[DFT-LDA] tetragonal Al2ScLa [P4/mmm], Zn_Al, 12.5% Zn: mean density of states in a window of roughly ±0.4 eV centred on E_F = 0.626 states/eV per atom
[M08-SO] monoclinic FeSrO2Cl [C2/m], neutral V_Fe, 30-atom cell (remark: not the ground state): theoretical largest energy gap near the Fermi level = 4.248 eV, theoretical E_LUMO − E_HOMO = 4.248 eV, total magnetization of the cell = 22 Bohr magnetons, largest local spin magnetic moment μ_spin = 4.319 Bohr magnetons
[DFT (r2SCAN)] tetragonal Al8Ru(101) [I4/mmm], 14.2 Å film: WF = 4.26 eV
[hybrid DFT (HSE06)] tetragonal InAgMg2Se4 [I-42m], Si_In, 1 in 5: ΔE_sub = 2.15 eV
[optB88-vdW] In2Al3P5 [R3m], (11-20) surface, 4.0 Å film: theoretical band gap E_g = 2.16 eV
[HISS] rhombohedral InYSe2(11-20) [R3m], 8.1 Å film: E_vac − E_CBM = 2.78 eV
[DFT (r2SCAN)] tetragonal AgHfGe2 [P4/nmm]: average volume per atom = 17.7 Å³/atom
[hybrid DFT (HSE06)] trigonal In2Ag7Au3 [P3m1], neutral V_Ag (site 5 of 7), 48-atom cell, from the pure elements (remark: doubtful: it includes the strain energy of another functional's geometry): E_f = 0.74 eV
[DFT (PBEsol)] orthorhombic Ga3Zn4AgSr2 [C222], Pb_Ga (5-fold site), 1 in 9: mean density of states in a window of roughly ±0.4 eV centred on E_F = 0.425 states/eV per atom
[hybrid DFT (HSE06)] rhombohedral In3TiMg2S8 [R-3m]: mean density of states in a window of roughly ±0.4 eV centred on E_F = 0.000 states/eV per atom, largest local spin magnetic moment μ_spin = 0.872 Bohr magnetons
[hybrid DFT (HSE06)] tetragonal Al2RhTa [P4/mmm], W_Ta, 1 in 8: ΔE_sub = 1.02 eV
[PBEsol+DMFT] Ba2CrNbO6 [Fm-3m], Sc substituting for Cr, 1 in 4 (remark: not the ground state): maximum PM-phase persistent d-shell moment = 2.913 Bohr magnetons, instantaneous d-shell moment (maximum over sites) = 3.066 Bohr magnetons
[hybrid DFT (HSE06)] Ti5V3N2 [I4/mmm]: bulk modulus B_0 = 205 GPa
[r2SCAN+D3(BJ)] monoclinic ZrSe2Br2 [C2/m], neutral Se_i, 30-atom cell, from the pure elements: E_f = 1.06 eV
[DFT (r2SCAN)] tetragonal AlLiSe2 [I-42d]: direction-averaged hole mass m_h (harmonic mean) = 0.600 m_e
[hybrid DFT (HSE06)] orthorhombic CuAuLa2(110) [Pmn21], 7.9 Å film (remark: doubtful: it includes the strain energy of another functional's geometry): surface formation energy = 0.95 J/m2
[DFT-LDA] monoclinic ordered Sn0.25Si0.25Ge0.5 [Pm], neutral Ge_Sn (next to 3 Ge and 1 Sn), 32-atom cell, from the pure elements (remark: doubtful: it includes the strain energy of another functional's geometry): E_f = 0.08 eV
[DFT (r2SCAN)] tetragonal InPd4PtGe [P4/mmm]: unit-cell parameter a = 4.012 angstrom, c lattice constant = 7.028 angstrom
[r2SCAN+rVV10] hexagonal MoW3S6Se2 [P-6m2], neutral V_S (site 3 of 3), 36-atom cell: mean outward displacement of first-shell atoms from the defect site = 0.003 angstrom, displacement d_max of the most displaced host atom = 0.090 angstrom
[DFT (PBEsol)] trigonal Zn5Mg3S5Te3 [P3m1], neutral V_Zn (site 3 of 5), 48-atom cell (remark: doubtful: the moment doesn't fit the electron count, so bands are partly filled on this k-mesh): total magnetization of the cell = 0.666 Bohr magnetons, largest local spin magnetic moment μ_spin = 0.104 Bohr magnetons
[MACE-MPA-0 (machine-learned potential)] orthorhombic Ni4Zr3Si3Ge [Imm2]: polycrystalline shear wave velocity = 3.869 km s⁻¹, elastic Debye temperature θ_D = 522.2 K
[DFT (PBEsol)] tetragonal Pd14CrV [P4/mmm], neutral Vac_Pd (site 4 of 5), 32-atom cell: mean density of states in a window of roughly ±0.4 eV centred on E_F = 1.189 states/eV per atom, spin polarization near the Fermi level = 10.24 %, largest local spin magnetic moment μ_spin = 2.591 Bohr magnetons
[DFT (PBEsol)] orthorhombic FeZr3(100) [Cmcm], 4.9 Å film: WF = 3.45 eV
[DFT (PBEsol)] tetragonal NbEuNaKO5 [P4/nmm]: unit-cell parameter a = 5.649 angstrom, c lattice constant = 8.220 angstrom